DFT results

compound  symmetry  method  remark  heat of formation [eV/atom]  experiment
tetragonal Li$_{3}$PO$_{4}$  No. 121  RPA@r²SCAN  -  -2.59  Li3PO4 (phase not stated): formation enthalpy -2095.8 kJ/mol, or -2.7152 eV/atom (298.15 K)
Na2NiZnO4  P2/m  GGA-PBEsol  -  -1.25  -
tetragonal ordered Na$_{0.5}$K$_{1.5}$S  No. 115  HSE  -  -1.10  -
rhombohedral ordered Cd$_{0.5}$Hg$_{0.25}$Zn$_{0.25}$Se  No. 160  HSE  doubtful: it includes the strain energy of another functional's geometry  -0.65  -
MgGeS2  R-3m  AM05  -  -0.82  -
InGaP2  R-3m  r²SCAN  -  -0.27  -
rhombohedral NaScPb$_{2}$O$_{6}$  No. 146  r²SCAN+rVV10  -  -1.87  -
tetragonal NaBaTeF  No. 129  r²SCAN+D3(BJ)-ATM  -  -2.54  -
monoclinic La$_{2}$Hf$_{2}$O$_{7}$  No. 12  TM  -  -3.47  -
rhombohedral Ca$_{2}$TlIO$_{6}$  No. 146  MACE-MPA-0 (machine-learned potential)  -  -1.74  -
Rb2CsTcO4  I-4  MACE-MPA-0 (machine-learned potential)  -  -1.63  -
cubic CsRb$_{2}$P  No. 225  PBEsol+D3(BJ)  -  -0.26  -
trigonal RbSnInCl$_{6}$  No. 149  PET-MAD-S 1.6 (machine-learned potential)  -  -1.52  -
trigonal Tl$_{2}$AgRhH$_{6}$  No. 164  WC  -  0.01  -
trigonal Ti$_{3}$S$_{3}$Se$_{2}$Te  No. 156  r²SCAN+rVV10  -  -1.37  -
rhombohedral K$_{2}$Na$_{2}$HgAs$_{2}$  No. 166  HSE  -  -0.47  -
Y3Au2CuAl3  P-62m  TM  doubtful: it includes the strain energy of another functional's geometry  -0.66  -
tetragonal Fe$_{2}$CoMn$_{2}$Ni  No. 99  MS1  doubtful: it includes the strain energy of another functional's geometry  0.09  -
tetragonal YB$_{2}$C$_{2}$  No. 127  GGA-PBEsol  -  -0.50  -
orthorhombic Ti$_{2}$Al$_{2}$CN  No. 44  DFT-LDA  -  -0.71  -
LiAlSi  F-43m  AM05  -  -0.16  -
monoclinic Lu$_{2}$Sn$_{2}$O$_{7}$  No. 12  r²SCAN+D3(BJ)-ATM  -  -2.68  -
monoclinic InBi$_{5}$S$_{2}$Se$_{2}$Te$_{5}$  No. 8  r²SCAN+D3(BJ)  -  -0.37  -
rhombohedral PbGe$_{4}$S$_{2}$Se$_{3}$  No. 160  HSE  -  -0.23  -